Computed values

the gas-phase dissociative electron attachment e⁻ + cyclohexanone → C6H9O (SMILES O=C1[CH]CCCC1) + H⁻; ωB97M-V//ωB97X-D3(BJ) (remark: not checked against measurements); thermodynamic threshold energy at 0 K: 3.06 eV
the gas-phase dissociative ionization e⁻ + AlFI → AlI⁺ + F + 2 e⁻; ωB97M-V//ωB97X-D3(BJ) (remark: not checked against measurements); thermodynamic threshold energy at 0 K: 13.30 eV
dissociative (e,2e) reaction of gas-phase PtF6 leading to neutral PtF5 and the F⁺ ion; PBE0-D3(BJ)//ωB97X-D3(BJ) (remark: not checked against measurements); thermodynamic threshold energy at 0 K: 19.61 eV
GeF2(NH2)⁺ + F + 2e⁻ channel in electron ionization of gaseous GeF3(NH2); CCSD(T)//ωB97X-D3(BJ) (remark: not checked against measurements); thermodynamic threshold energy at 0 K: 13.92 eV